Computed values

Formula, Space group, Functional, Density [g/cm3], Energy relative to the most stable decomposition products [meV per atom], Energy of cohesion [eV per atom]
BaMgTe2 (barium magnesium telluride), #62, r2SCAN+rVV10, 4.98, 37, 3.80